compound & symmetry & theory & remark & result \\
\hline
Li2BaCaP2 & P-3m1 & PET-MAD-S 1.6+D3(BJ) (machine-learned potential) & - & elastic stiffness coefficient c44 38.43 GPa; Poisson's ratio (Hill) 0.215; longitudinal wave velocity of the polycrystalline aggregate 5.350 km/s; transverse acoustic velocity vT in polycrystalline form 3.224 km/s; Debye temperature ΘD from the average sound velocity 381.4 K \\
tetragonal CdZnSiGeAs4 & I-4 & PET-OMat-S (machine-learned potential) & - & elastic stiffness coefficient c44 42.36 GPa; max. Γ phonon freq. (computed cell) 354.6 cm-1; energy of mixing ΔE_mix (reference states: CdZnSi2As4 and CdZnGe2As4, both in space group I-4) 3.048 meV per atom; Poisson's ratio (Hill) 0.265; longitudinal wave velocity of the polycrystalline aggregate 4.499 km/s; transverse acoustic velocity vT in polycrystalline form 2.542 km/s \\
tetragonal CaPdCuGa2 & I-4m2 & PET-MAD-S 1.6 (machine-learned potential) & - & elastic stiffness coefficient c44 25.29 GPa; Poisson's ratio (Hill) 0.385; longitudinal wave velocity of the polycrystalline aggregate 4.117 km/s; transverse acoustic velocity vT in polycrystalline form 1.781 km/s; Debye temperature ΘD from the average sound velocity 227.6 K \\
rhombohedral NaRhSe2 & R-3m & PET-OMat-S (machine-learned potential) & - & elastic stiffness coefficient c44 19.28 GPa; Poisson's ratio (Hill) 0.292; longitudinal wave velocity of the polycrystalline aggregate 3.940 km/s; transverse acoustic velocity vT in polycrystalline form 2.135 km/s; Debye temperature ΘD from the average sound velocity 257.4 K \\
trigonal Ag3Cu2Al3 & P3m1 & PET-MAD-S 1.6 (machine-learned potential) & - & elastic stiffness coefficient c44 34.74 GPa; Poisson's ratio (Hill) 0.341; longitudinal wave velocity of the polycrystalline aggregate 4.561 km/s; transverse acoustic velocity vT in polycrystalline form 2.242 km/s; Debye temperature ΘD from the average sound velocity 301.8 K \\
Cd4ZnTe5 & I-4 & PET-OMAD-S (machine-learned potential) & - & elastic stiffness coefficient c44 21.73 GPa; Poisson's ratio (Hill) 0.332; longitudinal wave velocity of the polycrystalline aggregate 3.274 km/s; transverse acoustic velocity vT in polycrystalline form 1.642 km/s; Debye temperature ΘD from the average sound velocity 171.2 K \\
Ca2MnIr4P3 & P-4m2 & PET-OMat-S (machine-learned potential) & not the ground state & elastic stiffness coefficient c44 67.77 GPa; Poisson's ratio (Hill) 0.309 \\
rhombohedral NbMo6 & R-3 & MACE-MPA-0 (machine-learned potential) & - & elastic stiffness coefficient c44 138.2 GPa; Poisson's ratio (Hill) 0.345; longitudinal wave velocity of the polycrystalline aggregate 6.701 km/s; transverse acoustic velocity vT in polycrystalline form 3.263 km/s; Debye temperature ΘD from the average sound velocity 433.0 K \\
rhombohedral FeCo3Ni3 & R3m & MEAM (force field) & - & elastic stiffness coefficient c44 75.86 GPa; Poisson's ratio (Hill) 0.322; longitudinal wave velocity of the polycrystalline aggregate 6.133 km/s; transverse acoustic velocity vT in polycrystalline form 3.142 km/s; Debye temperature ΘD from the average sound velocity 469.4 K \\
CaZrNbVO8 & I-4m2 & SevenNet-l3i5 (machine-learned potential) & - & elastic stiffness coefficient c44 23.04 GPa; max. Γ phonon freq. (computed cell) 894.6 cm-1; energy of mixing ΔE_mix (reference states: CaZrV2O8 and CaZrNb2O8, both in space group I-4m2) -12.87 meV per atom; Poisson's ratio (Hill) 0.368; longitudinal wave velocity of the polycrystalline aggregate 6.607 km/s; transverse acoustic velocity vT in polycrystalline form 3.017 km/s \\
tetragonal AgHg2AlTe4 & I-42m & PET-MAD-S 1.6+D3(BJ) (machine-learned potential) & - & elastic stiffness coefficient c44 18.75 GPa; Poisson's ratio (Hill) 0.370; longitudinal wave velocity of the polycrystalline aggregate 3.047 km/s; transverse acoustic velocity vT in polycrystalline form 1.384 km/s; Debye temperature ΘD from the average sound velocity 145.6 K \\
rhombohedral V3Mo2 & R-3m & PET-MAD-S 1.6 (machine-learned potential) & - & elastic stiffness coefficient c44 76.33 GPa; Poisson's ratio (Hill) 0.330; longitudinal wave velocity of the polycrystalline aggregate 5.768 km/s; transverse acoustic velocity vT in polycrystalline form 2.907 km/s; Debye temperature ΘD from the average sound velocity 400.1 K \\
rhombohedral Hf3Ti4N7 & R-3m & SevenNet-l3i5 (machine-learned potential) & - & elastic stiffness coefficient c44 151.7 GPa; Poisson's ratio (Hill) 0.294 \\
trigonal Ta5Mo & P-3m1 & PET-OMat-S (machine-learned potential) & - & elastic stiffness coefficient c44 46.19 GPa; Poisson's ratio (Hill) 0.405; longitudinal wave velocity of the polycrystalline aggregate 3.975 km/s; transverse acoustic velocity vT in polycrystalline form 1.586 km/s; Debye temperature ΘD from the average sound velocity 204.8 K \\
TlCrOsO6 & P312 & PET-OMat-S (machine-learned potential) & - & elastic stiffness coefficient c44 14.58 GPa; Poisson's ratio (Hill) 0.238; longitudinal wave velocity of the polycrystalline aggregate 3.143 km/s; transverse acoustic velocity vT in polycrystalline form 1.843 km/s; Debye temperature ΘD from the average sound velocity 246.8 K \\
rhombohedral La2AsBi & R-3m & PET-OMat-S (machine-learned potential) & - & elastic stiffness coefficient c44 43.53 GPa; Poisson's ratio (Hill) 0.273; longitudinal wave velocity of the polycrystalline aggregate 3.604 km/s; transverse acoustic velocity vT in polycrystalline form 2.013 km/s; Debye temperature ΘD from the average sound velocity 207.7 K \\
Ti4Fe5Al & P4/mmm & SevenNet-l3i5 (machine-learned potential) & - & elastic stiffness coefficient c44 57.58 GPa; Poisson's ratio (Hill) 0.344; longitudinal wave velocity of the polycrystalline aggregate 6.903 km/s; transverse acoustic velocity vT in polycrystalline form 3.365 km/s; Debye temperature ΘD from the average sound velocity 483.1 K \\
PtAgCu2 & I4/mmm & MACE-MPA-0 (machine-learned potential) & - & elastic stiffness coefficient c44 84.62 GPa; Poisson's ratio (Hill) 0.360; longitudinal wave velocity of the polycrystalline aggregate 3.979 km/s; transverse acoustic velocity vT in polycrystalline form 1.863 km/s; Debye temperature ΘD from the average sound velocity 256.7 K \\
rhombohedral CoPtNi3 & R3m & EAM (force field) & - & elastic stiffness coefficient c44 58.18 GPa; Poisson's ratio (Hill) 0.343; longitudinal wave velocity of the polycrystalline aggregate 4.658 km/s; transverse acoustic velocity vT in polycrystalline form 2.280 km/s; Debye temperature ΘD from the average sound velocity 335.9 K \\
trigonal BaCa2P2 & P-3m1 & r2SCAN meta-GGA & - & elastic stiffness coefficient c44 32.68 GPa; Poisson's ratio (Hill) 0.258; longitudinal wave velocity of the polycrystalline aggregate 5.001 km/s; transverse acoustic velocity vT in polycrystalline form 2.857 km/s; Debye temperature ΘD from the average sound velocity 301.0 K \\
rhombohedral MgHfO3 & R-3 & SevenNet-0 (machine-learned potential) & - & elastic stiffness coefficient c44 65.45 GPa; max. Γ phonon freq. (computed cell) 626.2 cm-1; Poisson's ratio (Hill) 0.297; longitudinal wave velocity of the polycrystalline aggregate 5.774 km/s; transverse acoustic velocity vT in polycrystalline form 3.102 km/s; Debye temperature ΘD from the average sound velocity 454.1 K \\
hexagonal Pd6AlSn2 & P-62m & SevenNet-0 (machine-learned potential) & doubtful: it relaxed to a cell whose proportions differ from the given one's by over 8% & elastic stiffness coefficient c44 30.64 GPa; Poisson's ratio (Hill) 0.416; longitudinal wave velocity of the polycrystalline aggregate 4.113 km/s; transverse acoustic velocity vT in polycrystalline form 1.560 km/s; Debye temperature ΘD from the average sound velocity 207.1 K \\
rhombohedral Ba2AuO2Cl & R-3m & HISS & - & elastic stiffness coefficient c44 13.45 GPa; Poisson's ratio (Hill) 0.350; longitudinal wave velocity of the polycrystalline aggregate 3.439 km/s; transverse acoustic velocity vT in polycrystalline form 1.653 km/s; Debye temperature ΘD from the average sound velocity 187.2 K \\
TaVCrC2 & R3m & PET-OMat-S (machine-learned potential) & - & elastic stiffness coefficient c44 80.86 GPa; Poisson's ratio (Hill) 0.301; longitudinal wave velocity of the polycrystalline aggregate 6.459 km/s; transverse acoustic velocity vT in polycrystalline form 3.448 km/s; Debye temperature ΘD from the average sound velocity 518.8 K \\